{"compound": "cubic PbTe2 (001) surface", "space_group": "Pa-3", "system": "7.6 Å film", "method": "r2SCAN+rVV10", "IP [eV]": 4.55}
{"compound": "triclinic PtTeSe4", "space_group": "P-1", "method": "HSE06+D3(BJ)", "density of electronic states g(E) within roughly 0.4 eV on either side of the Fermi level [states/eV per atom]": 0.236}
{"compound": "3R-silver indium oxide", "system": "vanadium substitutional on silver, 1 in 13", "method": "PBEsol", "remark": "doubtful: the moment doesn't fit the electron count, so bands are partly filled on this k-mesh", "net spin magnetisation per cell [μ_B]": 2.697, "largest on-site spin moment [μ_B]": 1.646}
{"compound": "monoclinic Ti2HfMoC4 (010) surface", "space_group": "C2/m", "system": "6.2 Å film", "method": "HSE06", "density of electronic states g(E) within roughly 0.2 eV on either side of the Fermi level [states/eV per atom]": 0.209}
{"compound": "Ba4Si2Te7S", "space_group": "Pm", "method": "HSE06", "remark": "doubtful: it includes the strain energy of another functional's geometry", "formation energy referenced to the Ama2 phases of Ba2SiS4 and Ba2SiTe4 [meV/atom]": -18.50}
{"compound": "tetragonal Mg3In2Ge3N8", "space_group": "P-4", "system": "Zn_Mg (site 1 of 2), 1 in 6", "method": "HSE06", "calculated largest gap near E_F [eV]": 2.579, "calculated ε(lowest unoccupied) − ε(highest occupied) [eV]": 2.579}
{"compound": "hexagonal SrAuP (11-20) surface", "space_group": "P6_3/mmc", "system": "8.6 Å film", "method": "LDA", "E_vac − E_CBM [eV]": 3.45}
{"compound": "tetragonal LaCoBN (100) surface", "space_group": "P4/nmm", "system": "5.5 Å film", "method": "LDA", "density of electronic states g(E) within roughly 0.2 eV on either side of the Fermi level [states/eV per atom]": 0.479}
{"compound": "MoPt2", "space_group": "Immm", "system": "(100) surface, 8.2 Å film", "method": "rev-vdW-DF2", "calculated band gap E_g [eV]": 0.00}
{"compound": "Hf3Si2", "space_group": "P4/mbm", "system": "Sb substituting for Si, 1 in 12", "method": "LDA", "remark": "doubtful: it includes the strain energy of another functional's geometry", "substitution energy E_sub [eV]": 1.17}
{"compound": "RbNaHg2Br6", "space_group": "R-3", "system": "(11-20) surface, 3.6 Å film", "method": "r2SCAN", "remark": "doubtful: the cells may differ in a second way, such as a distortion that only some of them made, so their differences needn't come from the stated change", "IP [eV]": 6.70}
{"compound": "orthorhombic La3Zn2Ga (100) surface", "space_group": "Cmmm", "system": "7.8 Å film", "method": "PET-OMAD-S (machine-learned potential)", "surface formation energy [J/m^2]": 0.73}